Simulation summary

[transition-state theory on HSE06-D3(BJ)//r²SCAN+rVV10] Si(100)-(2×1), with one OH and one H on each dimer, and every OH on the same side of the row, reaction O-H* + O-MoO2Cl* → (O)2MoO2* + HCl (later ligand exchange; following O-H* + MoO2Cl2 → O-MoO2Cl* + HCl; the grafted Mo is bonded to one O of the surface), 1.18 nm² cell (remark: r2SCAN+rVV10 missed its lab check on barriers): log10 of the rate constant of crossing the barrier in s⁻¹ (100 °C) = 1.4, log10 of the rate constant of crossing the barrier in s⁻¹ (200 °C) = 3.6, log10 of the rate constant of crossing the barrier in s⁻¹ (300 °C) = 5.0, log10 of the rate constant of crossing the barrier in s⁻¹ (400 °C) = 6.1
[transition-state theory on r²SCAN+rVV10] otherwise clean Si0.5Ge0.5(001)-(2×1) strained to the Si lattice constant (−2.0%), reaction SiH2* → SiH* + H* (decomposition of an adsorbed fragment; the group's H moves to a surface Si atom that is two bonds from its site) bridging the two atoms of one dimer (Si and Si), 2.36 nm² surface cell (remark: this method missed its lab check on barriers; one random arrangement of the alloy): log10 of the rate constant of crossing the barrier in s⁻¹ (400 °C) = 4.9, log10 of the rate constant of crossing the barrier in s⁻¹ (600 °C) = 6.7, log10 of the rate constant of crossing the barrier in s⁻¹ (800 °C) = 7.9, log10 of the rate constant of crossing the barrier in s⁻¹ (1000 °C) = 8.7
[transition-state theory on rev-vdW-DF2//r²SCAN+rVV10] α-cristobalite SiO2(101) with 4.9 single silanols per nm², etch step (*O)3ZrF + HF(g) → (*O)2ZrF2···*OH (HF adding across the Zr-O back bond; Zr in place of the reacting Si atom), 1.63 nm² cell (remark: r2SCAN+rVV10 missed its lab check on barriers; a lower adsorbed state, with the proton already passed, may exist; a lower path may exist): log10 of the rate constant of crossing the barrier in s⁻¹ (from the adsorbed state, 25 °C) = 6.8, log10 of the rate constant of crossing the barrier in s⁻¹ (from the adsorbed state, 250 °C) = 9.5, log10 of the rate constant of crossing the barrier in s⁻¹ (from the adsorbed state, 600 °C) = 10.9
[transition-state theory on r²SCAN+rVV10] otherwise clean GaN(10-10), reaction Ga(CH3)2* → GaCH3* + CH3* (decomposition of an adsorbed fragment; the group's CH3 moves to a surface Ga atom that is three or more bonds from its site, and its Ga atom bonds to a surface N atom that is two bonds from its site) at two bonded surface atoms (Ga-H and N-Ga(CH3)2), 1.32 nm² cell (remark: this method missed its lab check on barriers): log10 of the rate constant of crossing the barrier in s⁻¹ (700 °C) = 11.3, log10 of the rate constant of crossing the barrier in s⁻¹ (900 °C) = 11.4, log10 of the rate constant of crossing the barrier in s⁻¹ (1100 °C) = 11.5